{"compound": "Hg2Cd3S3Se2", "space_group": "R3m, No. 160", "system": "(0001)-plane biaxial strain: -1.5%, cell clamped out of plane", "method": "PET-MAD-S 1.6+D3(BJ) (machine-learned potential)", "energy relative to the unstrained cell [meV/atom]": 4.719, "mean in-plane stress, positive in tension [GPa]": -1.968}
{"compound": "Ga2FeTe4", "space_group": "P-42m, No. 111", "system": "(001)-plane biaxial strain: +2%, cell clamped out of plane", "method": "LDA", "computed band gap [eV]": 0.00}
{"compound": "SnCu4Mg", "space_group": "F-43m, No. 216", "method": "RPBE+D3", "computed band gap [eV]": 0.00}
{"compound": "Al2TaZr3C2", "space_group": "P3m1, No. 156", "system": "uniaxial strain ε = +1.5% along [0001]", "method": "PW91", "density of states within about 0.2 eV of the Fermi level [states/eV per atom]": 0.357, "energy relative to the unstrained cell [meV/atom]": 2.020, "uniaxial stress, positive in tension [GPa]": 2.846}